Simulation summary

ωB97M-V/SMD//B3LYP-D4 run on third transition state in the aqueous cleavage of the Si-O bond of Si(OH)2F-OSiH3 (a cluster model of SiO2) by HF with acetic acid, 3 further explicit waters, etchant at 1 mol/L, its parts already together, associative path; at this point: Si-O breaks finished: Wiberg bond index (WBI) for the Si-O bond to the departing group = 0.23, intrinsic atomic orbital (IAO) charge on the Si center = 1.99 e, IAO-derived partial atomic charge on the O being displaced = -0.86 e
r²SCAN-D4//ωB97X-D3(BJ) run on ion-pair process e⁻ + Ni(CO)₂ → [Ni(CO)]⁻ + [CO]⁺ + e⁻ (gas phase) (remark: not checked against measurements) finished: reaction threshold energy from thermochemistry at 0 K = 15.27 eV
r²SCAN ΔSCF on r²SCAN+rVV10 geometries run on CoSi₂(111) (bare, Si-Co-Si termination), surface Si atom (bonded to H, 3 Co and Si; level with the adsorbate-free surface's top heavy atom) beside reacted H2 (split into 2 × H (on Co and Si)), coverage 0.91 per nm² (remark: its lab check passed, but had no case like this; other products may be lower) finished: BE(Si 2p3/2) relative to the Fermi edge with single-line experimental calibration = 98.90 eV, XPS chemical shift of Si 2p3/2 from the substrate component = -0.49 eV, Si 2p3/2 CLS in the initial-state approximation, relative to the substrate peak = -0.27 eV, final-state contribution to the Si 2p3/2 core-level shift relative to the substrate peak = -0.22 eV
r²SCAN+rVV10 run on a 3-atom Ti cluster on bare TiN(111), ending in Ti, lowest form found, unreacted with the surface (remark: this method missed its lab check; the slab's magnetism may be an artefact) finished: energy released per atom when isolated adatoms aggregate into the cluster (positive if exothermic) = 0.11 eV, energy per atom relative to the bulk metal = 0.35 eV, binding energy per atom relative to free atoms (positive = bound) = 4.52 eV
RPBE//rev-vdW-DF2 run on SiCl3CH3 adsorbed on Ru(0001) (remark: the same calculation in rev-vdW-DF2 missed its lab check) finished: adsorption energy (negative values indicate binding) = 0.50 eV, formation energy relative to CH₄(g), SiH₄(g), HCl(g) and H₂(g) = -1.46 eV
transition-state theory on optB88-vdW//r²SCAN+rVV10 run on bare Cu(111), reaction Hf(MeCp)2Me(OMe) → Hf(MeCp)2(OMe)* + Me* (Hf(MeCp)2Me(OMe) = methoxo(methyl)bis(methylcyclopentadienyl)hafnium) at a full inhibitor layer of butanethiol (bound by BuSH → C4H9S* + ½ H2; 6.1 per nm²), less one molecule per cell,, 1.48 nm² cell, gas at 10 Pa (remark: not checked against measurements; a lower path may exist; a product has no bond to the surface, and might desorb; a surface atom is drawn up, over an unknown barrier; an unconfirmed saddle; with estimated vibrations) finished: log10 of the reverse rate constant in s⁻¹ at 250 °C = 1.7
ωB97M-V/C-PCM//B3LYP-D4 run on aqueous cleavage of the Si-O bond of Si(OH)F2-OSiH3 (a cluster model of SiO2) by water (helped by acetic acid), 3 further explicit waters, etchant at 1 mol/L, associative path (remark: this method missed its lab check; in ωB97M-V/SMD it lies below a neighboring minimum, so is no barrier from that side) finished: ΔG‡ of TS4 (Si–O bond scission) measured from the separated reactants at 25 °C = 39.9 kJ mol⁻¹
optB88-vdW//rev-vdW-DF2 run on β-Ta2H (space group C222) (remark: not checked against measurements) finished: formation energy from the elements = -0.1 eV per atom; vs experiment: Ta2H (phase not stated): formation enthalpy -32.6 kJ/mol, or -0.113 eV/atom (single crystal, 298 K)
r²SCAN+rVV10 run on (001)-oriented SrRuO₃/P4mm-BaTiO₃/SrRuO₃ heterostructure with SrO-terminated electrodes under short-circuit boundary conditions, 13 cation planes thick, ending in TiO2, cubic perovskite SrRuO3 strained to fit the film, abrupt single-domain model, planes counted from the interface that the polarization points away from (remark: not checked against measurements) finished: cation–anion polar displacement along the film normal in cation plane 13 = 0.03 angstrom
TASK on r²SCAN geometries run on As-site-doped InAs (F-43m) with 2.8×10²⁰ Se atoms per cm³ (1.56% of that sublattice), periodic array of neutral dopants, at the undoped r2SCAN+rVV10 lattice, no spin-orbit coupling (remark: the same calculation in HSE06 missed its lab check) finished: theoretical doped-minus-undoped band gap difference using the host-like band edges = -0.015 eV
optB88-vdW//rev-vdW-DF2 run on bond cleavage in Ta(NH)Cl₅* yielding Ta(NH)Cl₄* + Cl* on ε-TaN(101̄1) terminated by N atoms (remark: the same calculation in rev-vdW-DF2 missed its lab check) finished: ETS − EIS, with the adsorbed reactant as initial state = 0.03 eV
DFT (r2SCAN) run on InGaZnO₄ (amorphous, quench rate = 270 K/ps), O atom (bonded to 2 In and 2 Ga; 3.90 Å from the defect) at an O vacancy (charge +2; the missing O was bonded to 1 In, 2 Ga and 1 Zn; nearest metals Ga at 2.1 Å, In at 2.2 Å, Ga at 2.3 Å, Zn at 2.4 Å and Ga at 3.6 Å) (remark: not checked against measurements; a learned potential made the glass; without the cell's charged background, about 0.2 eV higher per unit of positive charge; with the core hole its sign may differ) finished: O 1s XPS binding energy shift (initial-state approximation) referenced to the mean of all O sites in the defect-free film = 1.05 eV, O 1s binding energy shift in the initial-state approximation, relative to the same atom without the defect = 0.46 eV
RPBE//r²SCAN+rVV10 run on GaF3(01-12) at its fivefold site, reaction Ga(CH3)2* + F* + CH4(g) → Ga(CH3)3* + HF(g) at a top Ga atom (originally bonded to 5 F), 2.01 nm² cell (remark: not checked against measurements; a state may be metastable) finished: ΔE of ligand uptake = 1.69 eV
PBE0-D3(BJ)//ωB97X-D3(BJ) run on dissociative attachment of a free electron to an isolated AgCl molecule to form Ag⁻ and Cl (remark: not checked against measurements) finished: reaction threshold energy from thermochemistry at 0 K = 1.98 eV
DFT (LDA) run on wurtzite GaN with Zn on 4.17% of the cation sites and O on 4.17% of the anion sites, stress-free, one quasi-random Ga46Zn2N46O2 cell, single domain (remark: not checked against measurements) finished: elastic constant C11 = 356 GPa, elastic constant C12 = 137 GPa, elastic constant C13 = 101 GPa, elastic constant C33 = 398 GPa, elastic constant C44 = 93 GPa
hybrid DFT (HSE06) run on Ga/Y co-substituted wurtzite AlN with cation-site fractions of 16.7% Ga and 16.7% Y, stress-free, one quasi-random Al32Ga8Y8N48 cell (remark: the same calculation in r2SCAN+rVV10 missed its lab check) finished: squared thickness-mode coupling factor k_t² = 8.9 %
r²SCAN+rVV10 run on amorphous Ta₂O₅ with 4.7 OH/nm², reaction O-H* + SiMe3(NMe2) → O-SiMe3* + HNMe2 (SiMe3(NMe2) = (dimethylamino)trimethylsilane), 1.27 nm² cell (remark: one patch of a glass that a learned potential made; the slab has a lower form) finished: QTAIM charge of the reacting O atom at the transition state = -1.30 e, QTAIM charge of the reacting H atom at the transition state = 0.40 e, QTAIM charge of the reacting Si atom at the transition state = 2.99 e, QTAIM charge of the reacting N atom at the transition state = -1.16 e
DD-RSH-CAM run on 2H-MoSe₂, Hᵢ center finished: nearest-neighbour H–Mo distance, charge state 0 = 1.82 angstrom, nearest-neighbour H–Mo distance, charge state -1 = 1.78 angstrom
rev-vdW-DF2//r²SCAN+rVV10 run on Ta(NMe2)5 adsorbed on hydroxylated monoclinic HfO2(-111), with 2.3 terminal OH and 2.3 bridging OH per nm², coverage 0.76 per nm², intact (remark: not checked against measurements; at best metastable, as a reacted form is lower in r2SCAN+rVV10) finished: E_ads (negative for stable adsorption) = -1.10 eV
transition-state theory on optB88-vdW//r²SCAN+rVV10 run on amorphous SiO₂ with 4.1 OH/nm², reaction O-H* + MoCl5 → O-MoCl4* + HCl, 1.45 nm² cell, gas at 10 Pa (remark: r2SCAN+rVV10 missed its lab check on sticking probabilities; a lower path may exist; one patch of a glass that a learned potential made; the slab has a lower form) finished: activation energy of the reaction from the adsorbed state, from the local Arrhenius slope at 250 °C = 0.50 eV, log10 of the rate constant from the adsorbed state in s⁻¹ at 250 °C = 8.4, log10 of the reverse rate constant in s⁻¹ at 250 °C = 9.5, lg of the reactive collision probability at the surface at 250 °C = 0.0
r²SCAN+rVV10//rev-vdW-DF2 run on SiI₂N(C(CH₃)(NCH(CH₃)₂))(CH(CH₃)₂)* → SiIN(C(CH₃)(NCH(CH₃)₂))(CH(CH₃)₂)* + I* on the Co/Si-terminated CoSi(100) surface (remark: not checked against measurements; the slab's lower magnetic state isn't used) finished: surface reaction energy ΔE, each adsorbate in its own cell = -0.69 eV
ωB97M-V//ωB97X-D3(BJ) run on gas-phase dissociation RuCp(dmpd)⁻ (rearranged) → RuCp⁻ + dmpd, dmpd: 2,4-dimethylpentadienyl (remark: not checked against measurements; the double hybrid and the other functionals disagree; a ground state's spin is unsure; the ion is at best metastable) finished: 0 K dissociation energy = 4.09 eV
DFT (r2SCAN) run on polar orthorhombic (Pca21) Hf₀.₅Zr₀.₅O₂ with Ce on 12.5% of the cation sites, (001) film at -2% biaxial strain, one quasi-random Hf14Zr14Ce4O64 cell, single domain, axis 1 the long one and 3 along the polarization as counted from fluorite (remark: not checked against measurements) finished: elastic constant C44 = 88 GPa, elastic constant C55 = 88 GPa, elastic constant C66 = 131 GPa
ωB97X-D3(BJ) run on gaseous La(iPrCp)⁻, doublet, anion of: (isopropylcyclopentadienyl)lanthanum finished: shortest center-to-ligand La-C distance = 2.723 angstrom, maximum centre-to-ligand La–C distance = 2.804 angstrom